At the binary-encounter-Bethe (BEB) theory on Hartree-Fock orbitals with an ωB97M-V threshold level, gaseous ZnCl(hfac) (name: chloro(hexafluoroacetylacetonato)zinc) (remark: not checked against measurements) shows a peak total electron-impact ionization cross section of 19.5 Å² and an electron energy at the peak of the ionization cross section of 108 eV. At the binary-encounter-Bethe (BEB) theory on Hartree-Fock orbitals with an ωB97M-V threshold level, gaseous Fe(C4H6)(CO) (name: (butadiene)(carbonyl)iron) (remark: not checked against measurements; Hartree-Fock's electronic state may differ from DFT's; spin-contaminated) shows a peak total electron-impact ionization cross section of 14.5 Å² and an electron energy at the peak of the ionization cross section of 85 eV. At the binary-encounter-Bethe (BEB) theory on Hartree-Fock orbitals with an ωB97M-V threshold level, gaseous MnH (name: manganese monohydride) (remark: not checked against measurements; Hartree-Fock's electronic state may differ from DFT's; a ground state's spin is unsure) shows a peak total electron-impact ionization cross section of 4.75 Å² and an electron energy at the peak of the ionization cross section of 51 eV. According to binary-encounter-Bethe (BEB) theory on Hartree-Fock orbitals with an ωB97M-V threshold, gaseous FeI(CO)4 (name: tetracarbonyliodoiron) (remark: not checked against measurements; Hartree-Fock's electronic state may differ from DFT's) has a peak total electron-impact ionization cross section of 17.1 Å² and an electron energy at the peak of the ionization cross section of 86 eV. At the binary-encounter-Bethe (BEB) theory on Hartree-Fock orbitals with an ωB97M-V threshold level, gaseous Pt(CO)2(PH3) (name: dicarbonyl(phosphine)platinum) (remark: not checked against measurements; Hartree-Fock's electronic state may differ from DFT's) shows a peak total electron-impact ionization cross section of 15.5 Å² and an electron energy at the peak of the ionization cross section of 80 eV. At the binary-encounter-Bethe (BEB) theory on Hartree-Fock orbitals with an ωB97M-V threshold level, gaseous GaBr3(SMe2) (name: tribromo(dimethyl sulfide)gallium) (remark: not checked against measurements) shows a peak total electron-impact ionization cross section of 22.9 Å² and an electron energy at the peak of the ionization cross section of 67 eV. At the binary-encounter-Bethe (BEB) theory on Hartree-Fock orbitals with an ωB97M-V threshold level, gaseous BH2(NHtBu) (name: (tert-butylamino)borane) (remark: not checked against measurements) shows a peak total electron-impact ionization cross section of 15.0 Å² and an electron energy at the peak of the ionization cross section of 76 eV. According to binary-encounter-Bethe (BEB) theory on Hartree-Fock orbitals with an ωB97M-V threshold, gaseous WS2 (name: tungsten disulfide) (remark: not checked against measurements; Hartree-Fock's electronic state may differ from DFT's; a ground state's spin is unsure) has a peak total electron-impact ionization cross section of 12.3 Å² and an electron energy at the peak of the ionization cross section of 61 eV. According to binary-encounter-Bethe (BEB) theory on Hartree-Fock orbitals with an ωB97M-V threshold, gaseous MoH2Cl3 (name: trichlorodihydridomolybdenum) (remark: not checked against measurements; Hartree-Fock's electronic state may differ from DFT's) has a peak total electron-impact ionization cross section of 14.0 Å² and an electron energy at the peak of the ionization cross section of 73 eV. According to binary-encounter-Bethe (BEB) theory on Hartree-Fock orbitals with an ωB97M-V threshold, gaseous Mo(O)EtCl (name: chloro(ethyl)oxomolybdenum) (remark: not checked against measurements; Hartree-Fock's electronic state may differ from DFT's; a ground state's spin is unsure) has a peak total electron-impact ionization cross section of 14.4 Å² and an electron energy at the peak of the ionization cross section of 77 eV. At the binary-encounter-Bethe (BEB) theory on Hartree-Fock orbitals with an ωB97M-V threshold level, gaseous Sn(GeH3)Cl3 (name: trichloro(germyl)tin) (remark: not checked against measurements) shows a peak total electron-impact ionization cross section of 16.6 Å² and an electron energy at the peak of the ionization cross section of 66 eV. According to binary-encounter-Bethe (BEB) theory on Hartree-Fock orbitals with an ωB97M-V threshold, gaseous Sb(CF3)3 (name: tris(trifluoromethyl)antimony) (remark: not checked against measurements) has a peak total electron-impact ionization cross section of 15.2 Å² and an electron energy at the peak of the ionization cross section of 116 eV. According to binary-encounter-Bethe (BEB) theory on Hartree-Fock orbitals with an ωB97M-V threshold, gaseous Al(vinyl)3 (name: trivinylaluminium) (remark: not checked against measurements) has a peak total electron-impact ionization cross section of 17.5 Å² and an electron energy at the peak of the ionization cross section of 69 eV. At the binary-encounter-Bethe (BEB) theory on Hartree-Fock orbitals with an ωB97M-V threshold level, gaseous RhCl(NH2) (name: amidochlororhodium) (remark: not checked against measurements; Hartree-Fock's electronic state may differ from DFT's; a ground state's spin is unsure) shows a peak total electron-impact ionization cross section of 11.1 Å² and an electron energy at the peak of the ionization cross section of 77 eV. According to binary-encounter-Bethe (BEB) theory on Hartree-Fock orbitals with an ωB97M-V threshold, gaseous Mo(NtBu)F (name: (tert-butylimido)fluoromolybdenum) (remark: not checked against measurements; Hartree-Fock's electronic state may differ from DFT's) has a peak total electron-impact ionization cross section of 17.2 Å² and an electron energy at the peak of the ionization cross section of 82 eV. According to binary-encounter-Bethe (BEB) theory on Hartree-Fock orbitals with an ωB97M-V threshold, gaseous NiCl2(OMe2) (name: dichloro(dimethyl ether)nickel) (remark: not checked against measurements; Hartree-Fock's electronic state may differ from DFT's) has a peak total electron-impact ionization cross section of 15.4 Å² and an electron energy at the peak of the ionization cross section of 80 eV.